Computed values

HSE06 hybrid DFT run on Th2IBrCl6 (space group C2) finished: computed band gap = 4.0 eV
r2SCAN+U+rVV10 run on manganese trihydroxide (space group Cc, No. 9) finished: atomic volume = 7 A^3/atom
r2SCAN+U run on MoTcF₇ (space group C2, No. 5) finished: largest atomic magnetic moment = 1.51 μB, magnetic polarization J = 0.00 T, energy gain of the FM state over the most stable alternative spin configuration = -45 meV per magnetic atom
DFT (PBE) run on Mg₆SiSb₂Te (space group P1, No. 1) finished: heat of formation = -0.4 eV per atom
r2SCAN meta-GGA run on ScUO4 (space group P21/c) finished: largest atomic magnetic moment = 0.88 μB, magnetic polarization J = 0.00 T, energy gain of the FM state over the most stable alternative spin configuration = -1 meV per magnetic atom
r2SCAN meta-GGA run on Cs₃Pb₃Bi (space group R3c, No. 161) finished: heat of formation = -0.4 eV per atom
r2SCAN meta-GGA run on CsRbPa2Se6 (space group Amm2) finished: calculated density = 5.75 g cm⁻³, decomposition energy ΔEd (compound minus competing phases) = 9 meV atom⁻¹, E_coh = 4.56 eV per atom
r2SCAN meta-GGA run on MgRu₂P₂ (space group I4/mmm, No. 139) finished: magnetization M = 0.0 μ_B/atom